crystal; symmetry; case; functional; remark; result
association complex formed by HfH3Cl and BH3 in the gas phase before they exchange ligands to yield HfH4 and BH2Cl; -; spin singlet; r2SCAN-D4//ωB97X-D3(BJ); not checked against measurements; H_rel (298 K, separated reactants as zero) -253.7 kJ/mol
zinc-blende GaAs; F-43m; B on Ga's site next to Cu on Ga's site, charge -2, atom: As with 1 B at 2.14 Å, 1 Cu at 2.38 Å and 2 Ga at 2.45 to 2.46 Å, 2.1 Å from the defect; r²SCAN; -; "ground-state q_Bader(As) -0.45 e; defect-induced change in the Bader charge on arsenic 0.22 e"
4H-SiC; #186; iridium-for-silicon substitution (Ir(Si)), polytype 4H, h site of the Si sublattice, defect charge +1; HSE06 (partly with r2SCAN force constants) + T-matrix; "not checked against measurements; the defect's scattering is probably a little low; a charged defect's resonance can depend on the cell's size; from a small supercell, whose images affect the defect strongly"; lowest-lying phonon scattering resonance frequency, phase-shift derived, sharp or broad 3.4 THz
an extra Au atom in amorphous Zr41Si11N48; -; relaxed from the largest voids, mean over sites; RPBE on r2SCAN geometries; "the same calculation in r2SCAN missed its lab check; a learned potential made the glass; single hops understate the barrier to diffusion"; "E_m of the easiest single hop 0.90 eV; solution energy at the easiest hop's saddle against bulk Au 1.44 eV"
bixbyite Y2O3; -; nitrogen–germanium complex (N(O)–Ge(Y)), ground-state configuration in each charge state; HSE06; "its two charges lie on unlike sites or axes; not checked against measurements"; "defect level E(0/-2) − E_v, hydrostatic strain with ΔV/V₀ = -1.5% 4.302 eV; defect level E(0/-2) − E_v, hydrostatic strain with ΔV/V₀ = +1.5% 4.017 eV; (0/-2) transition level above the valence band maximum under -2% biaxial (001) in-plane strain, for the lowest-energy orientation 4.325 eV; (0/-2) transition level above the valence band maximum under +2% biaxial (001) in-plane strain, for the lowest-energy orientation 3.931 eV; ε(0/-2) − E_VBM for the lowest-energy orientation under [110] uniaxial stress at -1% strain 4.184 eV; ε(0/-2) − E_VBM for the lowest-energy orientation under [110] uniaxial stress at +1% strain 4.118 eV"
Ir(cyclo[C(CH2)CHCHCHCH]) on O-precovered Ir(211), O coverage 3.7 nm⁻²; -; in-plane cell area 1.09 nm²; rev-vdW-DF2; -; "shortest Ir_ads–Ir_surf distance 2.61 Å; minimum adsorbate–surface C–Ir distance 2.17 Å; longest Ir–C bond in the adsorbed species 2.24 Å; longest C-C bond length in the adsorbate 1.47 Å"
bixbyite In2O3; #206; osmium-for-indium substitution (Os(In)), In sublattice position coordinated by 6 O atoms, mean separation 2.18 Å, total spin magnetization 3 μB (charge state +2), 2 μB (charge state +1); r²SCAN; "the host also self-traps holes; such energies were too low in their lab check"; vertical emission energy for radiative hole capture at charge state +1 0.92 eV
amorphous In-Zn oxide (In:Zn = 1:5); -; O atom (neighbours Zn at 1.88 Å (which has 4 O), Zn at 1.94 Å (5 O), Zn at 1.98 Å (4 O), Zn at 2.01 Å (4 O)), defect-free, quenched sample 4, 1 eV broadening, energy scale calibrated to ZnO's measured peak; r2SCAN with half a core hole; "such values missed their lab check; a learned potential made the glass"; "photon energy at which the O K-edge absorption cross section first reaches 0.25 Mb 531.87 eV; spectral centroid E_c of the oxygen K-edge absorption in the range 528 to 548 eV 539.18 eV; 1st peak energy in O K-XANES (of 4 peaks) 533.6 eV; energy of the 2nd of 4 peaks in the O K-edge XANES 538.3 eV; photon energy at the 3rd of 4 O K-edge absorption maxima 540.1 eV; energy position of peak 4 of 4 in the O K-edge X-ray absorption near-edge structure 544.9 eV"
gas-phase ligand exchange between Ta(CH3)3Br2 and Al(CH3)3 to form Ta(CH3)4Br and Al(CH3)2Br; -; -; r2SCAN-D4//ωB97X-D3(BJ); not checked against measurements; enthalpy change from reactants to products at 298 K 19.5 kJ/mol
amorphous In-Zn oxide (In:Zn = 5:1); -; O atom (bonded to 3 In and 1 Zn at 2.14 to 2.44 Å), defect-free, quenched sample 4; r2SCAN with semicore states; "such values missed their lab check; a learned potential made the glass"; ¹⁷O quadrupole coupling C_Q (eQV_zz/h) 3.56 MHz
layered hexagonal (held flat) GaN with Zn on 16.7% of the cation sites and Zr on 16.7% of the cation sites; -; clamped to the wurtzite phase's (0001) plane at 0% biaxial strain, one quasi-random Ga32Zn8Zr8N48 cell; r²SCAN; not checked against measurements; relative energy (wurtzite film = 0) 360.1 meV per formula unit
SiH3CH3 adsorbed on tetragonal MoSi2(110) with mixed Mo/Si termination; -; -; r2SCAN+rVV10//rev-vdW-DF2; the same calculation in rev-vdW-DF2 missed its lab check; "chemisorption or physisorption energy (negative if bound) -1.48 eV; reaction energy to form it from the gases CH4, SiH4 and H2 -1.22 eV"